Relaxed structures from a DFT study of interstitial Ni at the Si core of the Frank partial of vacancy type in SiC (P63mc)

They can include metastable forms and reference structures, such as a clean host or a free molecule. Learned potentials proposed many of the starting structures, and made any amorphous part.

The defect in the dipole's cell (C360NiSi360, charge -1, net moment 1 μB), relaxed in r2SCAN:
721
Lattice="15.9459 -19.0004 0.0069 16.0182 19.0004 0.1043 0 0 12.3107" pbc="T T T"
Si 21.267 -10.878 0.049
C 15.932 -9.076 0.033
Si 19.467 -8.438 0.05
C 14.183 -6.493 0.049
C 21.251 -8.989 0.057
Si 24.797 -8.018 0.075
C 19.464 -6.556 0.067
C 24.799 -6.143 0.073
Si 15.967 -5.934 0.064
Si 21.217 -5.876 0.069
C 16.006 -4.064 0.093
C 21.208 -4.025 0.079
C 10.697 -3.713 0.066
Si 17.767 -3.442 0.093
Si 12.533 -3.339 0.097
C 17.831 -1.569 0.117
Si 16.099 -0.935 0.137
C 21.163 0.902 0.145
Si 19.465 1.548 0.139
C 8.985 2.869 0.12
C 19.472 3.42 0.123
Si 10.727 3.753 0.15
Si 21.242 3.971 0.111
Si 16.021 4.058 0.135
C 10.687 5.613 0.115
Si 7.121 5.754 0.069
C 21.274 5.835 0.099
C 16.005 5.932 0.113
Si 12.455 6.384 0.115
Si 17.769 6.567 0.104
C 7.13 7.662 0.069
C 12.466 8.264 0.097
C 17.767 8.46 0.089
Si 10.659 8.698 0.09
Si 15.991 9.08 0.091
C 10.661 10.581 0.074
C 12.672 -1.513 0.174
Si 10.965 -0.869 0.227
C 16.097 0.93 0.162
Si 14.367 1.552 0.189
C 14.28 3.413 0.151
C 11.029 0.92 0.285
Si 9.211 1.027 0.396
Si 6.357 0.227 1.23
C 7.992 -3.326 1.413
Si 4.46 -2.31 1.43
C 4.501 -0.36 1.359
C 16.808 -16.749 1.49
C 18.631 -14.197 1.53
C 13.264 -14.02 1.521
Si 15.053 -13.478 1.527
C 9.73 -11.117 1.529
Si 13.29 -10.827 1.545
C 7.943 -8.402 1.51
Si 11.509 -8.156 1.545
C 6.162 -5.685 1.485
Si 7.965 -5.234 1.47
C 2.635 -2.906 1.462
Ni 25.53 -0.32 1.463
Si 0.819 0.325 1.452
C 23.75 0.739 1.513
C 6.354 2.287 1.486
Si 2.68 2.88 1.483
Si 20.415 -13.514 1.554
C 15.052 -11.564 1.551
C 20.406 -11.584 1.578
Si 18.61 -10.996 1.567
C 18.593 -9.099 1.583
C 13.263 -8.935 1.559
C 23.925 -8.734 1.606
Si 16.824 -8.46 1.579
Si 22.124 -8.285 1.598
C 16.828 -6.572 1.6
C 22.125 -6.409 1.607
C 11.509 -6.273 1.56
Si 18.593 -5.943 1.608
Si 13.327 -5.837 1.591
Si 23.882 -5.636 1.605
C 18.616 -4.072 1.629
C 13.38 -3.987 1.632
C 23.864 -3.778 1.603
Si 15.162 -3.421 1.638
Si 20.364 -3.419 1.628
Si 9.808 -3.015 1.609
C 29.126 -2.918 1.6
Si 25.544 -2.72 1.602
Si 23.593 -1.085 1.577
C 30.944 -0.299 1.582
Si 27.438 0.552 1.649
C 27.443 2.562 1.605
Si 29.241 3.049 1.604
Si 8.037 3.314 1.633
C 22.093 3.307 1.646
Si 23.891 3.736 1.594
C 8.032 5.226 1.62
C 23.936 5.6 1.612
C 18.637 5.926 1.646
Si 25.756 5.979 1.62
Si 9.777 6.109 1.645
Si 15.122 6.541 1.65
Si 20.417 6.491 1.636
C 9.798 7.993 1.63
Si 7.983 8.387 1.609
C 15.12 8.427 1.633
C 20.417 8.377 1.623
Si 23.994 8.704 1.62
Si 13.327 8.953 1.632
Si 18.656 9.069 1.625
C 13.317 10.854 1.616
C 18.642 10.969 1.612
Si 11.509 11.325 1.611
Si 22.201 11.403 1.609
Si 16.859 11.632 1.612
C 11.496 13.242 1.603
C 16.845 13.554 1.598
Si 13.222 14.107 1.601
Si 18.641 14.169 1.589
Si 14.991 16.763 1.584
C 15.25 -1.556 1.678
C 20.426 -1.555 1.651
Si 13.527 -0.915 1.71
Si 18.678 -0.94 1.664
C 13.547 0.927 1.74
C 18.659 0.925 1.698
Si 22.05 1.453 1.677
Si 16.929 1.561 1.701
C 11.669 3.326 1.699
C 16.881 3.439 1.676
Si 13.4 3.995 1.686
Si 18.632 4.05 1.664
C 13.367 5.848 1.657
C 9.938 -1.18 1.795
Si 11.812 1.51 1.798
C 8.754 -0.071 2.046
C 7.279 -0.565 2.617
Si 7.177 -2.517 2.907
Si 3.579 0.304 2.934
C 14.086 -16.681 3.04
Si 15.903 -16.091 3.038
Si 8.843 -7.862 3.048
C 8.826 -5.961 3.026
Si 5.312 -4.956 3.017
C 5.346 -3.01 2.979
C 1.744 -0.325 2.981
Si 24.864 1.192 2.967
C 3.601 2.238 3.013
Si 5.412 2.91 3.035
C 15.933 -14.166 3.063
Si 17.726 -13.553 3.074
Si 12.401 -13.296 3.062
C 17.724 -11.635 3.1
C 12.39 -11.385 3.081
Si 15.947 -10.969 3.095
Si 21.267 -10.877 3.124
Si 10.637 -10.584 3.071
C 15.932 -9.075 3.113
C 21.252 -8.988 3.128
C 10.597 -8.689 3.078
Si 14.173 -8.371 3.105
Si 19.468 -8.437 3.126
Si 24.797 -8.016 3.141
C 19.466 -6.554 3.144
C 14.183 -6.493 3.128
C 24.799 -6.14 3.139
Si 15.967 -5.934 3.142
Si 21.22 -5.873 3.149
Si 10.652 -5.579 3.098
Si 26.517 -5.213 3.139
C 10.697 -3.713 3.144
C 26.492 -3.275 3.138
Si 28.194 -2.299 3.148
C 24.754 3.03 3.114
Si 26.599 3.338 3.145
C 5.391 4.875 3.086
Si 7.121 5.754 3.146
C 7.13 7.663 3.145
C 10.661 10.582 3.149
C 21.304 10.833 3.149
Si 19.539 11.578 3.147
C 14.151 13.502 3.141
C 19.529 13.499 3.131
Si 15.934 14.19 3.136
C 15.918 16.117 3.123
Si 17.739 16.75 3.105
C 16.007 -4.064 3.173
C 21.216 -4.02 3.166
Si 17.768 -3.443 3.175
Si 22.951 -3.354 3.173
Si 12.533 -3.339 3.175
C 17.832 -1.57 3.205
C 22.981 -1.511 3.233
Si 16.1 -0.937 3.218
Si 21.245 -0.933 3.233
C 28.245 -0.253 3.191
Si 30.053 0.362 3.153
C 16.095 0.928 3.241
Si 19.526 1.545 3.24
C 8.984 2.869 3.197
C 14.281 3.413 3.228
C 19.486 3.414 3.202
Si 10.727 3.753 3.227
Si 21.256 3.955 3.192
Si 16.021 4.058 3.213
C 26.621 5.249 3.161
C 10.687 5.613 3.192
C 21.28 5.824 3.171
C 16.005 5.932 3.191
Si 23.082 6.297 3.152
Si 12.454 6.385 3.192
Si 17.769 6.567 3.182
C 23.079 8.18 3.156
C 12.466 8.264 3.174
C 17.766 8.46 3.166
Si 10.658 8.699 3.167
Si 21.324 8.939 3.159
Si 15.991 9.08 3.168
C 15.974 10.983 3.154
Si 14.175 11.562 3.152
C 12.671 -1.513 3.251
Si 10.965 -0.869 3.304
C 21.275 0.904 3.266
Si 14.367 1.552 3.267
C 11.029 0.92 3.362
Si 9.211 1.027 3.473
Si 6.357 0.226 4.309
C 4.502 -0.36 4.438
Si 7.965 -5.234 4.547
C 7.992 -3.326 4.49
C 2.635 -2.906 4.54
Si 4.46 -2.31 4.509
Si 0.827 0.323 4.541
C 16.809 -16.751 4.571
C 18.63 -14.198 4.609
C 13.248 -14.039 4.599
Si 15.044 -13.489 4.606
Si 20.414 -13.515 4.632
C 15.047 -11.571 4.629
C 9.732 -11.113 4.608
Si 18.611 -10.996 4.645
Si 13.288 -10.827 4.625
C 13.263 -8.935 4.638
C 7.943 -8.402 4.586
Si 11.508 -8.157 4.623
C 11.509 -6.273 4.637
C 6.162 -5.685 4.562
Si 24.181 -1.1 4.649
C 25.315 0.409 4.606
C 6.354 2.287 4.564
Si 2.68 2.879 4.563
C 20.406 -11.584 4.655
C 18.595 -9.098 4.661
C 23.925 -8.736 4.68
Si 16.824 -8.46 4.657
Si 22.116 -8.302 4.676
C 16.831 -6.572 4.679
C 22.11 -6.439 4.686
Si 18.596 -5.942 4.686
Si 13.327 -5.837 4.669
Si 23.863 -5.714 4.69
C 18.618 -4.072 4.709
C 13.379 -3.988 4.71
C 23.834 -3.906 4.695
Si 15.161 -3.421 4.717
Si 20.365 -3.414 4.713
Si 9.808 -3.015 4.686
Si 25.476 -2.957 4.675
C 29.131 -2.93 4.684
C 30.964 -0.304 4.68
Si 27.259 0.506 4.667
C 27.397 2.511 4.683
Si 29.215 3.021 4.685
Si 8.036 3.314 4.711
C 22.104 3.334 4.731
Si 23.902 3.742 4.672
Si 18.637 4.048 4.741
C 8.032 5.225 4.697
C 23.945 5.607 4.678
C 13.367 5.847 4.734
C 18.638 5.925 4.721
Si 25.761 5.985 4.701
Si 9.777 6.107 4.723
Si 15.122 6.54 4.727
Si 20.42 6.487 4.71
C 9.799 7.992 4.707
Si 7.984 8.386 4.685
C 15.12 8.427 4.71
C 20.418 8.375 4.698
Si 23.995 8.704 4.695
Si 13.327 8.952 4.71
Si 18.657 9.068 4.701
C 13.317 10.853 4.693
C 18.643 10.969 4.689
Si 11.508 11.322 4.685
Si 22.201 11.403 4.686
Si 16.86 11.631 4.689
C 11.493 13.241 4.674
C 16.845 13.553 4.676
Si 13.223 14.101 4.68
Si 18.641 14.168 4.667
Si 14.995 16.758 4.668
C 15.248 -1.557 4.757
C 20.413 -1.556 4.759
Si 13.526 -0.916 4.787
Si 18.677 -0.94 4.754
C 13.546 0.927 4.817
C 18.665 0.924 4.768
Si 16.935 1.561 4.772
C 11.669 3.326 4.777
C 16.884 3.438 4.751
Si 13.4 3.995 4.763
C 9.936 -1.18 4.872
Si 11.811 1.51 4.875
Si 22.179 1.474 4.869
C 8.754 -0.07 5.124
C 7.279 -0.566 5.695
Si 7.177 -2.518 5.985
Si 3.581 0.303 6.015
C 14.064 -16.695 6.117
Si 15.89 -16.101 6.115
C 15.925 -14.174 6.141
Si 12.389 -13.306 6.141
Si 10.637 -10.582 6.149
Si 8.843 -7.862 6.125
C 8.825 -5.961 6.103
Si 5.312 -4.956 6.094
C 5.346 -3.011 6.057
C 1.747 -0.327 6.064
Si 24.443 1.243 6.095
C 3.6 2.237 6.092
Si 5.411 2.909 6.113
Si 17.721 -13.557 6.151
C 17.721 -11.638 6.177
C 12.387 -11.39 6.158
Si 15.944 -10.973 6.173
Si 21.267 -10.882 6.203
C 15.932 -9.077 6.19
C 21.25 -8.996 6.209
C 10.597 -8.688 6.156
Si 14.172 -8.371 6.183
Si 19.47 -8.435 6.205
Si 24.8 -8.034 6.225
C 14.183 -6.493 6.205
C 19.471 -6.549 6.222
C 24.8 -6.168 6.225
Si 15.968 -5.934 6.22
Si 21.227 -5.867 6.226
Si 10.651 -5.579 6.176
Si 26.517 -5.243 6.223
C 21.235 -4.003 6.241
C 10.695 -3.714 6.221
Si 22.977 -3.316 6.226
C 26.482 -3.313 6.22
Si 28.169 -2.326 6.217
C 23.128 -1.422 6.216
C 28.109 -0.277 6.213
Si 29.995 0.35 6.206
C 24.719 3.074 6.205
Si 26.555 3.305 6.224
C 5.391 4.874 6.163
C 26.612 5.235 6.238
Si 7.121 5.753 6.224
C 21.278 5.832 6.249
Si 23.082 6.299 6.225
C 7.13 7.66 6.222
C 23.079 8.182 6.231
C 17.767 8.459 6.243
Si 10.662 8.693 6.244
Si 21.324 8.939 6.234
Si 15.991 9.079 6.245
C 10.665 10.574 6.226
C 21.304 10.834 6.226
C 15.975 10.981 6.231
Si 14.175 11.559 6.23
Si 19.539 11.577 6.225
C 14.151 13.497 6.22
C 19.529 13.499 6.208
Si 15.933 14.187 6.215
C 15.918 16.113 6.205
Si 17.739 16.747 6.185
C 16.007 -4.064 6.25
Si 17.769 -3.442 6.253
Si 12.532 -3.34 6.252
C 17.828 -1.57 6.285
C 12.668 -1.513 6.327
Si 16.098 -0.936 6.297
Si 21.322 -0.913 6.276
C 16.099 0.929 6.315
Si 19.51 1.541 6.315
Si 14.368 1.552 6.342
C 8.984 2.87 6.275
C 14.281 3.413 6.304
C 19.485 3.415 6.278
Si 10.726 3.753 6.304
Si 21.255 3.964 6.268
Si 16.022 4.057 6.289
C 10.687 5.612 6.269
C 16.005 5.931 6.267
Si 12.456 6.383 6.269
Si 17.769 6.566 6.258
C 12.468 8.261 6.252
Si 10.963 -0.869 6.381
C 11.027 0.92 6.439
C 21.22 0.908 6.353
Si 9.21 1.027 6.55
Si 6.358 0.226 7.387
C 4.505 -0.361 7.515
C 16.799 -16.756 7.647
C 6.162 -5.685 7.64
Si 7.965 -5.234 7.625
C 7.992 -3.326 7.568
C 2.637 -2.908 7.618
Si 4.462 -2.311 7.587
Si 0.807 0.32 7.611
C 6.355 2.286 7.642
Si 2.675 2.876 7.639
C 18.627 -14.201 7.686
C 13.243 -14.044 7.676
Si 15.038 -13.493 7.683
Si 20.412 -13.517 7.71
C 15.045 -11.574 7.706
C 20.404 -11.588 7.734
C 9.733 -11.112 7.685
Si 18.609 -10.997 7.722
Si 13.286 -10.83 7.701
C 18.595 -9.098 7.738
C 13.262 -8.937 7.715
Si 16.825 -8.46 7.734
C 7.942 -8.401 7.663
Si 11.508 -8.157 7.7
C 11.508 -6.273 7.715
Si 13.326 -5.838 7.746
Si 24.202 -1.085 7.739
C 30.917 -0.31 7.742
C 25.304 0.439 7.65
Si 27.205 0.516 7.732
Si 18.641 14.167 7.745
Si 14.981 16.753 7.741
C 23.924 -8.744 7.761
Si 22.116 -8.304 7.753
C 16.832 -6.572 7.756
C 22.111 -6.439 7.763
Si 18.598 -5.94 7.763
Si 23.861 -5.709 7.762
C 18.624 -4.069 7.784
C 13.377 -3.988 7.787
C 23.831 -3.894 7.762
Si 15.158 -3.421 7.792
Si 20.375 -3.408 7.783
Si 9.808 -3.015 7.764
Si 25.477 -2.957 7.763
C 29.115 -2.933 7.758
C 15.239 -1.557 7.83
C 20.454 -1.552 7.805
Si 18.697 -0.941 7.816
C 18.657 0.922 7.847
C 27.383 2.511 7.759
Si 29.199 3.017 7.763
Si 8.037 3.313 7.789
C 22.093 3.341 7.809
C 16.882 3.438 7.828
Si 23.883 3.769 7.75
Si 13.4 3.995 7.84
Si 18.634 4.049 7.815
C 8.032 5.225 7.775
C 23.938 5.626 7.763
C 13.367 5.846 7.811
C 18.637 5.927 7.798
Si 25.758 5.984 7.777
Si 9.778 6.106 7.801
Si 15.122 6.539 7.804
Si 20.417 6.495 7.785
C 9.8 7.99 7.785
Si 7.984 8.38 7.764
C 15.122 8.426 7.787
C 20.417 8.38 7.775
Si 23.995 8.706 7.772
Si 13.329 8.95 7.787
Si 18.656 9.07 7.778
C 13.318 10.849 7.771
C 18.642 10.969 7.767
Si 11.509 11.313 7.766
Si 22.201 11.403 7.763
Si 16.859 11.63 7.767
C 11.494 13.23 7.758
C 16.845 13.551 7.754
Si 13.219 14.096 7.757
Si 13.521 -0.915 7.863
C 13.544 0.927 7.891
Si 22.19 1.475 7.893
Si 16.931 1.56 7.851
C 11.669 3.326 7.854
C 9.937 -1.18 7.95
Si 11.81 1.511 7.951
C 8.754 -0.071 8.202
C 7.28 -0.566 8.773
C 5.347 -3.011 9.135
Si 7.177 -2.518 9.063
C 1.742 -0.328 9.132
Si 3.579 0.302 9.087
Si 24.47 1.239 9.135
C 14.057 -16.697 9.193
Si 15.886 -16.102 9.192
C 15.923 -14.176 9.218
Si 17.72 -13.558 9.228
Si 12.387 -13.308 9.219
C 12.386 -11.392 9.236
Si 15.943 -10.974 9.25
Si 10.637 -10.583 9.227
C 10.597 -8.688 9.234
Si 8.843 -7.863 9.203
C 8.825 -5.961 9.181
Si 5.312 -4.956 9.172
C 3.599 2.236 9.167
Si 5.411 2.909 9.19
C 5.39 4.874 9.241
C 17.72 -11.639 9.255
Si 21.266 -10.883 9.281
C 15.931 -9.078 9.267
C 21.25 -8.997 9.287
Si 14.172 -8.372 9.26
Si 19.469 -8.436 9.282
Si 24.8 -8.035 9.301
C 19.47 -6.55 9.3
C 14.182 -6.494 9.282
C 24.8 -6.17 9.298
Si 15.967 -5.935 9.296
Si 21.226 -5.869 9.303
Si 10.651 -5.58 9.254
Si 26.516 -5.246 9.305
C 16.005 -4.065 9.325
C 21.232 -4.007 9.316
C 10.696 -3.714 9.299
Si 17.765 -3.443 9.324
Si 12.532 -3.339 9.33
Si 22.973 -3.321 9.298
C 26.479 -3.316 9.304
Si 28.161 -2.323 9.296
C 17.819 -1.572 9.34
C 23.12 -1.43 9.286
Si 21.319 -0.918 9.341
C 28.078 -0.275 9.285
Si 29.978 0.35 9.283
C 24.707 3.075 9.283
Si 26.548 3.304 9.301
Si 21.242 3.977 9.337
C 26.608 5.234 9.316
C 10.688 5.612 9.347
Si 7.121 5.753 9.302
C 21.273 5.842 9.324
C 16.005 5.932 9.345
Si 23.076 6.313 9.303
Si 12.456 6.382 9.347
Si 17.769 6.567 9.335
C 7.13 7.66 9.302
C 23.077 8.191 9.31
C 12.469 8.26 9.33
C 17.767 8.46 9.321
Si 10.662 8.693 9.323
Si 21.322 8.942 9.313
Si 15.991 9.079 9.323
C 10.665 10.573 9.307
C 21.303 10.835 9.304
C 15.974 10.981 9.309
Si 14.175 11.559 9.308
Si 19.539 11.578 9.303
C 14.15 13.497 9.297
C 19.529 13.499 9.286
Si 15.933 14.187 9.291
C 15.916 16.113 9.276
Si 17.737 16.747 9.259
C 12.669 -1.513 9.407
Si 16.092 -0.936 9.364
C 16.087 0.929 9.389
C 21.237 0.908 9.411
Si 19.509 1.543 9.382
Si 14.362 1.553 9.418
C 8.985 2.87 9.353
C 14.279 3.413 9.382
C 19.478 3.417 9.355
Si 10.727 3.753 9.383
Si 16.02 4.058 9.365
Si 10.964 -0.868 9.46
C 11.029 0.92 9.518
Si 9.211 1.027 9.629
Si 6.357 0.226 10.463
C 7.992 -3.326 10.646
C 4.501 -0.361 10.591
C 16.805 -16.753 10.721
C 7.942 -8.401 10.743
C 6.162 -5.685 10.718
Si 7.965 -5.234 10.703
C 2.635 -2.907 10.694
Si 4.46 -2.311 10.663
Si 0.816 0.322 10.68
C 6.354 2.286 10.719
Si 2.678 2.878 10.715
C 18.629 -14.199 10.762
C 13.241 -14.045 10.754
Si 15.039 -13.493 10.761
Si 20.414 -13.515 10.787
C 15.045 -11.573 10.784
C 20.406 -11.585 10.812
C 9.733 -11.112 10.763
Si 18.61 -10.997 10.799
Si 13.286 -10.83 10.779
C 18.594 -9.099 10.815
C 13.262 -8.937 10.793
C 23.925 -8.737 10.842
Si 16.824 -8.461 10.811
Si 22.116 -8.304 10.83
Si 11.508 -8.157 10.778
C 16.829 -6.573 10.832
C 22.109 -6.441 10.841
C 11.509 -6.273 10.793
Si 18.593 -5.944 10.84
Si 13.326 -5.837 10.823
Si 23.862 -5.717 10.834
C 23.83 -3.91 10.831
Si 9.808 -3.015 10.842
C 29.125 -2.928 10.829
C 20.39 -1.562 10.839
Si 24.163 -1.118 10.827
C 30.941 -0.306 10.804
C 25.264 0.415 10.772
Si 27.204 0.519 10.834
C 27.378 2.504 10.837
Si 29.2 3.016 10.841
Si 23.874 3.79 10.818
C 23.934 5.637 10.837
Si 7.984 8.385 10.843
C 13.317 10.852 10.85
C 18.642 10.97 10.845
Si 11.508 11.32 10.846
Si 22.201 11.403 10.842
Si 16.859 11.631 10.845
C 11.493 13.238 10.841
C 16.844 13.553 10.831
Si 13.221 14.101 10.834
Si 18.641 14.168 10.822
Si 14.988 16.757 10.814
C 18.612 -4.075 10.859
C 13.379 -3.987 10.864
Si 15.161 -3.421 10.87
Si 20.357 -3.417 10.85
Si 25.473 -2.964 10.85
C 15.248 -1.556 10.909
Si 13.526 -0.915 10.942
Si 18.66 -0.939 10.873
C 18.637 0.925 10.909
Si 16.918 1.563 10.921
Si 8.037 3.313 10.867
C 11.669 3.326 10.932
C 16.877 3.44 10.906
C 22.077 3.365 10.878
Si 13.4 3.995 10.919
Si 18.629 4.052 10.892
C 8.032 5.225 10.853
C 13.367 5.847 10.89
C 18.636 5.928 10.876
Si 25.759 5.985 10.855
Si 9.778 6.107 10.879
Si 15.122 6.54 10.882
Si 20.416 6.494 10.866
C 9.799 7.991 10.864
C 15.121 8.427 10.866
C 20.418 8.379 10.855
Si 23.994 8.705 10.852
Si 13.328 8.951 10.865
Si 18.656 9.07 10.857
C 9.937 -1.18 11.028
C 13.546 0.928 10.972
Si 11.811 1.51 11.031
Si 22.113 1.508 10.963
C 8.754 -0.07 11.28
C 7.279 -0.565 11.85
Si 7.177 -2.517 12.14
Si 24.27 1.311 12.078
Si 5.312 -4.956 12.25
C 5.346 -3.01 12.212
C 1.742 -0.325 12.209
Si 3.578 0.304 12.165
C 3.6 2.238 12.245
C 14.079 -16.684 12.266
Si 15.899 -16.094 12.266
C 15.931 -14.169 12.294
Si 17.725 -13.554 12.304
Si 12.389 -13.306 12.298
C 17.723 -11.636 12.332
C 12.386 -11.39 12.314
Si 15.946 -10.97 12.326
Si 10.636 -10.583 12.305
C 10.597 -8.689 12.312
Si 14.172 -8.371 12.337
Si 8.843 -7.863 12.281
C 8.826 -5.961 12.259
Si 10.652 -5.579 12.331
Si 22.938 -3.356 12.348
C 22.937 -1.517 12.257
C 28.181 -0.256 12.33
Si 30.024 0.362 12.345
Si 5.411 2.909 12.267
C 24.706 3.079 12.34
C 5.391 4.875 12.318
Si 17.738 16.749 12.337
Si 26.517 -5.22 12.388
C 26.492 -3.286 12.38
Si 28.183 -2.302 12.367
Si 21.205 -0.932 12.368
Si 26.557 3.296 12.377
C 26.609 5.229 12.394
Si 23.078 6.302 12.389
C 23.078 8.183 12.392
Si 21.323 8.94 12.393
C 21.304 10.834 12.382
C 15.974 10.983 12.387
Si 14.175 11.562 12.386
Si 19.539 11.578 12.381
C 14.151 13.502 12.374
C 19.529 13.499 12.364
Si 15.933 14.19 12.368
C 15.916 16.117 12.354
